DFT results

compound	space group	case	theory	remark	result
rhombohedral CuMg3O4	R-3m	-	vdW-DF-C09	-	density of states within about 0.2 eV of the Fermi energy 0.505 states/eV per atom; degree of spin polarisation around EF -99.97 %; maximum local spin moment 0.588 μ_B
tetragonal ZrVCu2Ga4	P4mm	-	PBEsol	-	density of states within about 0.2 eV of the Fermi energy 0.540 states/eV per atom; G_VRH 70.52 GPa; aggregate Young's modulus Y (VRH) 177.8 GPa; C11 206.0 GPa; C12 93.56 GPa; C13 85.43 GPa
ScPt2Si2	I4/mmm	on the lattice of TbPt2Si2	PBEsol	-	density of states within about 0.2 eV of the Fermi energy 0.670 states/eV per atom
tetragonal TiFe2Cd	P4/mmm	-	MS1	doubtful	density of states within about 0.2 eV of the Fermi energy 0.591 states/eV per atom; mean Fermi velocity ⟨vF⟩ 3.751 10⁵ m/s; degree of spin polarisation around EF -37.34 %; maximum local spin moment 2.278 μ_B
tetragonal NbNi2Al5	I4/mmm	-	LDA	-	density of states within about 0.2 eV of the Fermi energy 0.294 states/eV per atom
rhombohedral RbTmO2	R-3m	-	PBEsol	-	density of states within about 0.2 eV of the Fermi energy 1.542 states/eV per atom; mean Fermi velocity ⟨vF⟩ 0.338 10⁵ m/s; degree of spin polarisation around EF -100 %; maximum local spin moment 1.801 μ_B
tetragonal SnHg3Se4	I4/mmm	-	HLE17	-	density of states within about 0.2 eV of the Fermi energy 0.246 states/eV per atom
Hf2Pb2C	R-3m	-	HSE06	-	density of states within about 0.2 eV of the Fermi energy 0.567 states/eV per atom
tetragonal NbCrPt6	P4/mmm	-	MVS	-	density of states within about 0.2 eV of the Fermi energy 0.716 states/eV per atom; degree of spin polarisation around EF 43.67 %; maximum local spin moment 3.612 μ_B
rock-salt molybdenum monocarbide	-	-	GW (G0W0 from PBE)	-	density of states within about 0.2 eV of the Fermi energy 0.623 states/eV per atom; mean Fermi velocity ⟨vF⟩ 5.973 10⁵ m/s
cubic IrSn	Pm-3m	-	HSE06	-	density of states within about 0.2 eV of the Fermi energy 0.691 states/eV per atom; mean Fermi velocity ⟨vF⟩ 6.107 10⁵ m/s; energy relative to the P63/mmc phase 356.4 meV/atom
cubic AlAg3	Pm-3m	-	r2SCAN+rVV10	-	density of states within about 0.2 eV of the Fermi energy 0.278 states/eV per atom; mean Fermi velocity ⟨vF⟩ 12.67 10⁵ m/s